Q: What does r²SCAN-D4//ωB97X-D3(BJ) give for the gas-phase ion-pair formation e⁻ + MoCp(allyl)(CO) → MoCp(allyl)⁻ + CO⁺ + e⁻ (remark: not checked against measurements; a ground state's spin is unsure)?
A: The thermodynamic threshold energy at 0 K is 15.20 eV.

Task: estimate the RPBE//rev-vdW-DF2 result for AlHCp adsorbed on Al/Ni-terminated NiAl(110) (remark: the same calculation in rev-vdW-DF2 missed its lab check; some starts fell apart, so it may be short-lived).
Answer: formation energy (reference species: Al(s), CH4(g), H2(g)) 6.00 eV

Task: estimate the HSE06 on r²SCAN geometries result for an O atom (bonded to 2 In and 2 Zn; 3.52 Å from the defect) at an O vacancy holding one H (charge -1; as H on metal; the missing O was bonded to 1 In, 1 Ga and 2 Zn; nearest metals Zn at 1.9 Å, Ga at 1.9 Å, Zn at 2.4 Å, In at 3.2 Å and Ga at 3.4 Å) in amorphous In-Ga-Zn oxide (In:Ga:Zn = 3:1:2) (remark: such values missed their lab check; a learned potential made the glass; it may ionize in a larger cell; metals trap two of the electrons, and in HSE06 such forms are almost never as stable as charge +1).
Answer: nuclear quadrupole coupling constant C_Q of ¹⁷O -1.66 MHz

Task: estimate the BEEF-vdW + harmonic transition-state theory on rescaled rev-vdW-DF2 geometries and vibrations result for outward B diffusion at Al-terminated θ-CuAl2(001) (1.4 B/nm², most stable site at 2.15–4.3 Å depth → most stable site at depth ≤ 2.15 Å) (remark: not checked against measurements).
Answer: log10 k (k in s⁻¹) at 200 °C 7.1, log10 k (k in s⁻¹) at 300 °C 8.2 and log10 k (k in s⁻¹) at 400 °C 8.9

Q: What does r²SCAN on r²SCAN+rVV10 geometries give for a surface Si atom (bonded to 3 Co and 2 Si, and to Cl and W of the adsorbate; 0.1 Å above the adsorbate-free surface's top heavy atom) beside reacted WCl5 (split into Cl2W (on Co and Si), 2 × Cl (on Si) and Cl (on Co and Si)) on clean Si-Co-Si trilayer-terminated CoSi2(111) (surface coverage 0.91 nm⁻²) (remark: other products may be lower)?
A: The Q_Bader of Si (ground state) is 0.79 e and the Bader charge of Si with the core hole (hole charge included) is -0.09 e.

Q: What does a collision-limit estimate on CCSD(T)//PBE0-D3(BJ) give for the gas-phase reaction PH2(OH) → PH2 + OH (remark: not checked against measurements)?
A: The log10 k∞ (s⁻¹), upper bound, 200 °C is -22.9, the log10 k∞ (s⁻¹), upper bound, 300 °C is -15.8 and the log10 k∞ (s⁻¹), upper bound, 400 °C is -10.8.

Q: What does optB88-vdW//rev-vdW-DF2 give for Ti(HCl)(NH)Cl2* dissociation into Ti(NH)Cl2* and HCl* on the N/Ti-terminated TiN(100) surface (remark: the same calculation in rev-vdW-DF2 missed its lab check; freeing the products takes more than this barrier; a reactant or product has no intact minimum)?
A: The barrier height from the adsorbed reactant to the transition state is 0.10 eV.

Task: estimate the optB88-vdW//rev-vdW-DF2 result for SiF3CH3_ads → SiF2CH3_ads + F_ads on silicon-terminated Mo3Si(110) (remark: the same calculation in rev-vdW-DF2 missed its lab check).
Answer: barrier height from the adsorbed reactant to the transition state 0.93 eV and saddle-point energy with respect to the gaseous reactant 0.52 eV

Q: What does r²SCAN+rVV10 give for an m-Hf0.5Zr0.5O2 (001) slab in vacuum (P21/c, 8 cation layers) (alternating Hf/Zr layers, 2 substitution(s) of 2 F for one O per 27 Å² cell on each side) (remark: not checked against measurements)?
A: The surface stress f along the 5.11 Å cell axis (f > 0 for tension) is -0.59 N/m, the surface stress component perpendicular to the 5.11 Å axis (positive in tension) is -0.60 N/m and the surface shear stress magnitude along the 5.11 Å cell vector is 1.41 N/m.

Q: What does HSE06 on r²SCAN geometries give for an O atom (neighbours Ga at 1.87 Å (which has 3 O), Zn at 1.93 Å (4 O), In at 2.19 Å (5 O), In at 2.63 Å (4 O); 2.85 Å from the defect) at an O vacancy (charge +1; the missing O was bonded to 2 In and 1 Ga; nearest metals Ga at 1.8 Å, In at 2.1 Å, Zn at 3.3 Å, In at 3.5 Å and In at 3.7 Å) in InGaZnO4 (amorphous, low density, 4.75 g/cm³) (remark: a learned potential made the glass; this form is never the stable one in HSE06)?
A: The s contribution to the local spin moment in the PAW sphere is 0.011 electrons and the spin-up minus spin-down p occupancy of the atom's PAW sphere is 0.087 electrons.

Q: What does PBE0-D3(BJ) on r²SCAN+rVV10 geometries give for the reaction Si-O + H2O → Si-OH + H-O of one molecule with one Si-O bond in Na2Si2O5 (amorphous) (one reaction site chosen for a low transition state: 1.57 Å bond, attacked Si 4-fold coordinated by O, leaving O linked to 1 Si and 3 Na, making angles of 92°, 100° and 147° with the bond) (remark: barely checked against measurements; a learned potential made the glass; other bonds change too; probably about 0.2 eV too low, to judge by coupled cluster on molecules; the search is unsure in glasses with a metal; includes the molecule's move from another atom, where it may react more easily; the attacked bond doesn't fully break)?
A: The transition-state energy above the molecule's lowest state beside the bond is 0.72 eV.

Q: What does transition-state theory on r²SCAN+rVV10 give for the reaction S-S + HF → S-F + H-S of one molecule with one S-S bond in amorphous GeS2 (at one 2.05 Å bond picked as typical, with the attacked S bonded to 1 S and 1 Ge, and the leaving S to 2 S at an angle of 107° to the bond) (remark: not checked against measurements; a learned potential made the glass; other bonds change too; may be several orders of magnitude too high; the highest of 2 saddles; a higher saddle may lie on the way; no tunnelling or back reaction)?
A: The lg k at 25 °C (rate constant k in s⁻¹, reactant molecule already beside the bond) is -30.5 and the log₁₀ k_eff (effective rate per bond in s⁻¹, equilibrium with 1 bar gas, 25 °C) is -31.4.